CHCC adsorbed on Al/Ir-terminated IrAl(110) precovered with 15.6 Al per nm², 1.02 nm² cell
functional: rev-vdW-DF2
remark: the surface itself rearranges
shortest bond from adsorbate C to surface Al: 2.03 Å
longest C-C bond length within the adsorbate: 1.33 Å
C-H bond length within the adsorbate: 1.09 Å

CNH2 adsorbed on Al-terminated NiAl(100)
functional: rev-vdW-DF2
shortest bond from adsorbate C to surface Al: 2.01 Å
shortest bond from adsorbate C to surface Ni: 2.23 Å
shortest bond from adsorbate N to surface Al: 2.00 Å
C-N bond length within the adsorbate: 1.52 Å
N-H bond length within the adsorbate: 1.03 Å

atomic C adsorbed on Al-terminated γ-TiAl(110) precovered with 15.3 Al per nm², A = 1.37 nm²
functional: rev-vdW-DF2
shortest bond from adsorbate C to surface Al: 2.01 Å
shortest bond from adsorbate C to surface Ti: 2.17 Å

CCHCHCC adsorbed on Al/Cu-terminated η2-CuAl (001) (b < c < a axis convention)
functional: rev-vdW-DF2
shortest bond from adsorbate C to surface Al: 1.97 Å
shortest bond from adsorbate C to surface Cu: 2.18 Å
longest C-C bond length within the adsorbate: 1.45 Å
longest C-H bond length within the adsorbate: 1.10 Å

CH3C(CH2)NCCH3 adsorbed on Al/Cu-terminated θ-CuAl2(101)
functional: rev-vdW-DF2
shortest bond from adsorbate C to surface Al: 2.04 Å
shortest bond from adsorbate N to surface Al: 1.96 Å
shortest bond from adsorbate C to surface Cu: 2.02 Å
longest C-C bond length within the adsorbate: 1.52 Å
longest C-N bond length within the adsorbate: 1.44 Å

CH2CHC adsorbed on Al-terminated D023-ZrAl3(110)
functional: rev-vdW-DF2
shortest bond from adsorbate C to surface Al: 1.97 Å
shortest bond from adsorbate C to surface Zr: 2.44 Å
longest C-C bond length within the adsorbate: 1.48 Å
longest C-H bond length within the adsorbate: 1.11 Å